GGA-PBEsol run on GaSiO3 (space group P21) finished: D_calc = 3.23 g/cm3, formation energy with respect to competing phases = 83 meV/atom